Crystal & Case & Method & Remark & Isotropic HFCC of ⁶⁷Zn [MHz] & Principal ⁶⁷Zn HFCC (smallest in magnitude) [MHz] & ⁶⁷Zn hyperfine tensor eigenvalue of second-largest magnitude [MHz] & Principal ⁶⁷Zn HFCC (largest in magnitude) [MHz] \\
\hline
amorphous Ga-Zn oxide (Ga:Zn = 1:2) & Zn atom (neighbours O at 1.85, 1.86 and 2.00 Å; nearest metal Zn at 2.87 Å; 4.52 Å from the defect) at an O vacancy holding one H (charge 0; as H on metal; the missing O was bonded to 1 Ga and 2 Zn; nearest metals Zn at 1.7 Å, Ga at 1.9 Å, Zn at 2.3 Å, Zn at 3.2 Å and Zn at 3.4 Å) & LAK on r²SCAN geometries & not checked against measurements; a learned potential made the glass; it may ionize in a larger cell; the isotropic part lacks core polarization; this form is never the stable one in HSE06 & 19.1 & 18.7 & 18.8 & 19.8 \\